| compound | space group | theory | result |
|---|---|---|---|
| triclinic copper niobium oxide (Cu11Nb6O26) | P-1 | r2SCAN+U | Λ_50 (r2SCAN+U phonon BTE, 300 K) 34.8 nm; relative weight of four-phonon processes in the scattering of heat-conducting phonons at 300 K (r2SCAN+U Boltzmann transport) 5.8 % |
| monoclinic SrFe(PO4)F2 | P2_1/c | r2SCAN+U | Λ_50 (r2SCAN+U phonon BTE, 300 K) 1.6 nm; relative weight of four-phonon processes in the scattering of heat-conducting phonons at 300 K (r2SCAN+U Boltzmann transport) 20.5 % |
| orthorhombic titanium vanadium oxide (Ti2VO4) | Fdd2 | r2SCAN+U | Λ_50 (r2SCAN+U phonon BTE, 300 K) 40.4 nm; relative weight of four-phonon processes in the scattering of heat-conducting phonons at 300 K (r2SCAN+U Boltzmann transport) 2.8 % |
| orthorhombic CaCoGeO4 | Pnma | r2SCAN+U | Λ_50 (r2SCAN+U phonon BTE, 300 K) 43.1 nm; relative weight of four-phonon processes in the scattering of heat-conducting phonons at 300 K (r2SCAN+U Boltzmann transport) 4.4 % |
| alpha-MnMoO4-type chromium vanadate | - | r2SCAN+U | Λ_50 (r2SCAN+U phonon BTE, 300 K) 63.3 nm; relative weight of four-phonon processes in the scattering of heat-conducting phonons at 300 K (r2SCAN+U Boltzmann transport) 14.1 % |
| 3R-cuprous chromite | - | r2SCAN+U | Λ_50 (r2SCAN+U phonon BTE, 300 K) 109.0 nm; relative weight of four-phonon processes in the scattering of heat-conducting phonons at 300 K (r2SCAN+U Boltzmann transport) 16.9 % |
| ZnNi9O10 | P-1 | r2SCAN+U | Λ_50 (r2SCAN+U phonon BTE, 300 K) 89.2 nm; relative weight of four-phonon processes in the scattering of heat-conducting phonons at 300 K (r2SCAN+U Boltzmann transport) 6.0 %; Δκ_lat/κ_lat on full isotopic enrichment of every element (r2SCAN+U, 300 K) 2.6 % |
| Co2FeO4 | Imma | r2SCAN+U | Λ_50 (r2SCAN+U phonon BTE, 300 K) 190.2 nm; relative weight of four-phonon processes in the scattering of heat-conducting phonons at 300 K (r2SCAN+U Boltzmann transport) 3.4 %; ratio of polycrystalline (50 nm grains) to single-crystal lattice thermal conductivity at 300 K in r2SCAN+U 30.6 % |